Simulation summary

Q: What does PW91 give for a substitutional Cl impurity at the O site in 2H delafossite AgAlO₂ (1 out of 16) (remark: doubtful: it includes the strain energy of another functional's geometry)?
A: The substitution energy E_sub is 3.87 eV.